Calculated properties

crystal  functional  isotropic shear modulus [GPa]  isotropic Young's modulus [GPa]  isotropic Poisson's ratio  elastic constant C11 [GPa]  elastic constant C12 [GPa]  elastic constant C13 [GPa]
scheelite zirconium orthogermanate  revPBE  77.8  205  0.319  366  154  114